Simulation summary

HSE06 predicts that ordered LaHf0.5Zr0.5NO2 [C2] (remark: doubtful: it includes the strain energy of another functional's geometry) has a mixing enthalpy with respect to I212121 LaHfNO2 and I212121 LaZrNO2 of 0.762 meV per atom.
HSE06 gives MgAg2SiS4 [I-42m] an E_f of -0.74 eV per atom.
PET-MAD-S 1.6 (machine-learned potential) predicts that TiRh7 [Fm-3m] ((001) plane strained biaxially by +1%) has a mean atomic volume of 14.0 Å^3/atom.
rMS-RPBEl gives V4NiPd [Cmmm] (remark: doubtful: it includes the strain energy of another functional's geometry) an E_f of -0.17 eV per atom.